Computed values

Compound & Space group & Case & Functional & Remark & Result \\
\hline
monoclinic HfO2 & P21/c & Au on Hf's site, net spin 1 μB at charge -2 and 0 μB at charge -3 & DD-r²SCAN + one-dimensional multiphonon theory with HSE06 coupling & it has rearranged away from the named sites; the carrier changes its orbital on the way; one vibration describes it poorly; the host also self-traps holes; from an extrapolated curve; near or past the s-wave limit, so it only shows fast capture; depends on where the coupling is taken; such values missed their lab check badly, and real capture can be far faster & direct multiphonon capture cross-section at 300 K (hole capture at charge -3) 1.2e-15 cm² \\
interstitial H in amorphous In-Ga-Zn oxide (In:Ga:Zn = 3:2:1) & - & 174-atom sample no. 3 & HISS + transition-state theory with r²SCAN prefactors & a learned potential made the glass; the activation energy is too high, to judge by measurements & activation energy of the defect's diffusivity (charge +1, 100 to 400 °C) 1.55 eV; log10 of the diffusivity's Arrhenius prefactor in cm²/s (charge +1, 100 to 400 °C) -0.3 \\
rutile (TiO2) & - & K on Ti's site & DD-RSH-CAM & - & highest stable charge 1 e; lowest stable charge -3 e \\
gaseous PFBr2⁺ & - & doublet, cation of: dibromofluorophosphine & ωB97X-D3(BJ) & - & Hirshfeld charge on the P atom 0.49 e; Hirshfeld charge on the F atom -0.02 e; Hirshfeld charge on each Br atom 0.27 e; Hirshfeld spin population on the P atom 0.53; Hirshfeld spin population on the F atom 0.07; Hirshfeld spin population on each Br atom 0.20 \\
gaseous EtOH & - & name: ethanol & ωB97M-V//ωB97X-D3(BJ) & - & change in the cation's energy on relaxing from the neutral's geometry -0.36 eV \\
InGaZnO4 (amorphous) & - & In atom (neighbours O at 2.05, 2.10, 2.13, 2.18 and 2.28 Å; nearest metal Zn at 3.01 Å; 4.69 Å from the defect) at an O vacancy (charge +1; the missing O was bonded to 3 In and 1 Zn; nearest metals Zn at 1.8 Å, In at 2.2 Å, In at 2.4 Å, In at 2.5 Å and Zn at 3.0 Å) & LAK on r²SCAN geometries & a learned potential made the glass; this form is never the stable one in HSE06 & net s spin on the atom (in its PAW sphere) 0.002 electrons; net p spin on the atom (in its PAW sphere) 0.001 electrons; net d spin on the atom (in its PAW sphere) 0.001 electrons \\
reaction RuO4* → RuO3* + O* on Al-terminated RuAl(100) precovered with 2.8 CH3CH(CH2)CH3 per nm² & - & 1.07 nm² surface supercell & r²SCAN+rVV10//rev-vdW-DF2 & the same calculation in rev-vdW-DF2 missed its lab check on clean surfaces' barriers; the surface itself rearranges; the layer rearranges into a higher form than its reference, and a lower one may exist; the barrier may be too high, as the path starts above the reactants' lowest state; no saddle, and the path may rise further & energy of the proposed path's top above the adsorbed reactant 0.67 eV \\
non-crystalline In-Zn oxide of metal composition In:Zn = 1:3 & - & O atom (bonded to 1 In and 3 Zn; 3.69 Å from the defect) at interstitial H (charge -1; as H on metal; nearest metals Zn at 1.7 Å, Zn at 1.8 Å, Zn at 2.5 Å, Zn at 2.6 Å and Zn at 3.0 Å) & HSE06 on r²SCAN geometries & such values missed their lab check; a learned potential made the glass; usually not the lowest form at this charge; includes a lasting rearrangement of the glass; the sign means little, as η is near 1 & quadrupole coupling C_Q of ¹⁷O -1.38 MHz \\
H-Ge(110) surface with each top Ge atom singly terminated & - & etch step (*Ge)(*GeH)2GeH + H2O(g) + H2O(g) → (*Ge)(*GeH)2Ge(OH) + H2(g) + H2O(g) (H2O replacing H, with a second H2O as the proton's relay), 1.36 nm² supercell & r²SCAN+rVV10 & - & length of the new Ge-O bond in the product 1.81 Å \\
the aqueous cleavage of the Si-H bond of SiH-H on an edge of a ten-atom cage cut from silicon and capped with H, as on a (100) face (a cluster model of silicon) by water & - & 3 further explicit waters, in pure water, direct path with no adduct & PBE0-D3(BJ)/SMD//B3LYP-D4 & this method missed its lab check & Gibbs energy of the reactant complex relative to the separated reactants (25 °C) 18.5 kJ/mol; Gibbs energy of the transition state relative to the separated reactants (Si-O forms, Si-H breaks and 4 H transfers, 25 °C) 119.8 kJ/mol; Gibbs energy of the product complex relative to the separated reactants (25 °C) -27.8 kJ/mol \\
amorphous 4:2:3 indium-gallium-zinc oxide & - & Zn atom (bonded to 4 O; 3.02 Å from the defect) at interstitial H (charge -1; as H on metal; nearest metals In at 1.8 Å, Zn at 1.8 Å, Ga at 2.8 Å, In at 2.9 Å and Zn at 3.0 Å) & LAK on r²SCAN geometries & such values missed their lab check; a learned potential made the glass; usually not the lowest form at this charge & quadrupole coupling C_Q of ⁶⁷Zn 33.6 MHz \\
CCHCHCHC_ads on ruthenium (10-15) & - & - & RPBE//rev-vdW-DF2 & the same calculation in rev-vdW-DF2 missed its lab check & formation energy (against CH4(g) and H2(g)) 5.37 eV \\
pair of neutral He and Cr atoms in vacuum & - & lowest unrestricted SCF solution located & scalar-relativistic Hartree-Fock & unlike r2SCAN's & net number of unpaired spins (1.2 Å apart) 6 \\
β-silicon nitride & - & Ir in an interstitial position (Ir_i), spin state with total moment 1 μB for defect charge 0 and 0 μB for defect charge -1 & HSE06 + one-dimensional multiphonon theory & the carrier changes its orbital on the way; from an extrapolated curve; other routes probably dominate; such values missed their lab check badly, and real capture can be far faster & direct multiphonon capture cross-section at 300 K (hole capture at charge -1) 4.7e-20 cm²; direct multiphonon capture cross-section at 150 K (hole capture at charge -1) 1.2e-20 cm²; direct multiphonon capture cross-section at 450 K (hole capture at charge -1) 2e-19 cm²; direct multiphonon capture coefficient at 300 K (hole capture at charge -1) 5.4e-13 cm³/s; activation energy of the capture cross-section near 300 K (hole capture at charge -1) 0.08 eV \\
non-crystalline In-Zn oxide of metal composition In:Zn = 1:1 & - & 12 non-hydroxyl O atoms (those within 4 Å of the defect) at interstitial H (charge +1; as a hydroxyl; nearest metals Zn at 2.4 Å, In at 2.5 Å, Zn at 2.6 Å, In at 2.6 Å and In at 2.7 Å) & r²SCAN & not checked against measurements; a learned potential made the glass; without the cell's charged background, about 0.2 eV higher per unit of positive charge & mean initial-state O 1s binding-energy shift (relative to the same atoms without the defect) 0.02 eV \\
aqueous equilibrium [VO3(OH)]²⁻ ⇌ [VO4]³⁻ + H⁺ & - & - & ωB97M-V/SMD//B3LYP-D4 with no outer waters and a literature proton hydration energy & this method missed its lab check; the method's mean absolute error on like measurements is 4.1 log units & pKa at 25 °C 24.1; standard Gibbs energy of reaction at 25 °C 137.7 kJ/mol \\
diamond cubic Si & Fd-3m & Au on Si's site, charge 0, spin 1/2, about C1 symmetry, nucleus: Au with 4 Si at 2.38 to 2.44 Å, part of the defect, 2.44 Å from the atom with the most spin & DD-PBE0 on HSE06 geometries & transition-metal guests' couplings missed their lab check; not the lowest state that a search found; the ground state is unsure; the orbital term is left out, and may be large & isotropic ¹⁹⁷Au hyperfine coupling a -30.3 MHz; axial ¹⁹⁷Au hyperfine coupling b (A∥ = a + 2b) -13.2 MHz \\
the reaction HCO* → CO* + H* on Co/Si-terminated CoSi2(110) & - & - & rev-vdW-DF2 & not checked against measurements & reaction energy (each species adsorbed separately) -0.49 eV \\
wurtzite Al0.67Sc0.33N co-doped with Zn (8.33% of cation sites) and Ti (8.33% of cation sites) & - & 0 GPa, Al24Sc16Ti4Zn4N48 quasirandom supercell, single configuration & LDA & - & static permittivity perpendicular to c (at fixed strain) 10.89; static permittivity along c (at fixed strain) 19.83 \\
N2O adsorbed on hydroxylated bixbyite Y2O3(111), with 3.1 bridging OH per nm² & - & coverage 0.52 per nm², intact & r²SCAN+rVV10 & - & deformation energy of the surface 0.02 eV; deformation energy of the adsorbate 0.00 eV; interaction energy of the deformed adsorbate and surface -0.41 eV; nonlocal dispersion term of the adsorption energy -0.18 eV; zero-point energy change on adsorption 0.02 eV; highest harmonic wavenumber of the adsorbate 2338 cm-1 \\
hydrogenated amorphous silicon carbonitride (SiCN:H) with 21% H (modelled as Si46N32C26H28) & - & reaction Si-H + HF → Si-F + H2 of one molecule with one Si-H bond, at one 1.49 Å bond picked as typical, with the attacked Si bonded to H at 1.49, N at 1.80, C at 1.88 and C at 1.96 Å, and the leaving H to 1 Si & r²SCAN+rVV10 & not checked against measurements; the glass is a bond-switching model; this glass's gap and easiest reactions may be those of defects & energy of the molecule beside the bond before it reacts (relative to the free gas and the empty glass) -0.57 eV \\
ZnF2(110) & - & reaction Zn* + F* + Zn(C2H5)2(g) → Zn(C2H5)* + ZnF(C2H5)(g) at a top Zn atom (originally bonded to 5 F), surface unit cell of 1.65 nm² & ωB97M-V//r²SCAN+rVV10 & not checked against measurements; a state may be metastable & reaction energy of the ligand's uptake 0.88 eV \\
aqueous oxidation of the Si-Si bond of SiH(OH)-SiH2 in the ring SiH(OH)(SiH2)4 (a cluster model of amorphous silicon) by H2O2 & - & reactants plus 3 explicit H2O, etchant conc. 1 M, multistep oxidative route & ωB97M-V/C-PCM//B3LYP-D4 & this method missed its lab check; the change with temperature is unreliable & log10 of the Eyring rate per bond in s⁻¹ (80 °C, 1 mol/L of etchant) -1.3 \\
surface-bound Al(N(CH3)2)2 on Al3Sc (111), Al/Sc-terminated & - & - & r²SCAN+rVV10//rev-vdW-DF2 & the same calculation in rev-vdW-DF2 missed its lab check & formation energy (against Al(s), CH4(g), NH3(g) and H2(g)) 2.31 eV \\
aqueous cleavage of the Si-O bond of Si(OSi(OH)3)2(OH)-OSi(OH)3 (a cluster model of SiO2) by HF with H3O⁺ & - & associative mechanism, 3 additional explicit waters, preformed etchant complex at 1 mol/L & r²SCAN-D4/SMD//B3LYP-D4 & this method missed its lab check & Gibbs energy barrier at 25 °C (largest rise from the reactants or any minimum reached first) 59.8 kJ/mol; log10 of the Eyring rate per bond in s⁻¹ (25 °C, 1 mol/L of preassociated etchant) 2.3 \\
wurtzite AlN co-doped with Mg (16.7% of cation sites) and Ti (16.7% of cation sites) & - & (0001)-oriented film at +3% biaxial strain, single Al32Mg8Ti8N48 special quasirandom structure & r²SCAN+rVV10 & - & volume per cation site 22.54 Å³; c/a ratio 1.474; mean internal parameter u 0.4019; mean in-plane stress (positive if tensile) 9.1 GPa \\
4H-silicon carbide & P63mc, hexagonal & N in an interstitial position (N_i), 4H, q = -1 & r²SCAN & - & Bader charge of C (one atom 2.6 Å from the defect's centre) -2.72 e; Bader charge of C (one atom 2.7 Å from the defect's centre) -2.71 e; Bader charge of C (mean over 2 atoms 2.9 Å from the defect's centre) -2.77 e; Bader charge of Si (one atom 2.9 Å from the defect's centre) 2.74 e; Bader charge of C (one atom 3.2 Å from the defect's centre) -2.73 e; Bader charge of Si (one atom 3.2 Å from the defect's centre) 2.72 e \\
bixbyite indium(III) oxide & - & defect pair of a N atom occupying an O lattice site and a N atom occupying an O lattice site (NO–NO), lowest-energy configuration for each charge state & DD-r²SCAN & the supercell may bias an open shell's anisotropy; not checked against measurements & slope of the formation energy with tensile biaxial strain in the (001) plane (charge +1, Fermi level at the valence band top, minimum over orientations) -114 meV/%; slope of the formation energy with tensile biaxial strain in the (001) plane (charge +1, Fermi level at the valence band top, maximum over orientations) 57 meV/%; slope of the formation energy with tensile strain under uniaxial stress along [110] (charge +1, Fermi level at the valence band top, minimum over orientations) -39 meV/%; slope of the formation energy with tensile strain under uniaxial stress along [110] (charge +1, Fermi level at the valence band top, maximum over orientations) 65 meV/% \\
HF2⁻-induced splitting of the Si–N bond of the water-solvated silicon nitride cluster SiF3-N(SiH3)2 & - & 1 M etchant, 3 more waters treated explicitly, associative channel & PBE0-D3(BJ)/SMD//B3LYP-D4 & this method missed its lab check; ωB97M-V's Si-N barriers are far below those from measured etch rates & Gibbs energy barrier at 25 °C (largest rise from the reactants or any minimum reached first) 35.6 kJ/mol; log10 of the Eyring rate per bond in s⁻¹ (25 °C, 1 mol/L of etchant) 6.6 \\
gaseous SiF3(OtBu) & - & name: (tert-butoxy)trifluorosilane & binary-encounter-Bethe (BEB) theory on Hartree-Fock orbitals with an ωB97M-V threshold & not checked against measurements & total electron-impact ionization cross section at 100 eV 15.5 Å²; total electron-impact ionization cross section at 200 eV 13.3 Å²; total electron-impact ionization cross section at 500 eV 8.29 Å²; total electron-impact ionization cross section at 1000 eV 5.16 Å² \\
dysprosia (Dy2O3) & Ia-3, cubic & Al atom occupying a Dy lattice site (AlDy), Wyckoff 8a site, 6-fold coordinated by O, mean neighbour distance 2.28 Å & DD-RSH-CAM & this charge state isn't settled & distance from the Al atom to its nearest neighbour, O (charge 0) 2.01 Å; displacement of the Al atom from the lattice site (charge 0) 0.00 Å; distance from the Al atom to its nearest neighbour, O (charge -1) 2.00 Å; displacement of the Al atom from the lattice site (charge -1) 0.00 Å; distance from the Al atom to its nearest neighbour, O (charge -2) 1.81 Å; displacement of the Al atom from the lattice site (charge -2) 1.25 Å \\
surface reaction MoO2Br2_ads → MoOBr2_ads + O_ads on single-crystal Mo(321) & - & - & rev-vdW-DF2 & it probably has a faster way to split; further bonds break past the saddle & Mo-O distance in the transition state (breaking bond) 2.43 Å; magnitude of the transition state's imaginary frequency (rigid slab) 108 cm-1; net Bader charge on the adsorbate in the transition state -2.40 e; zero-point correction to the forward barrier -0.02 eV \\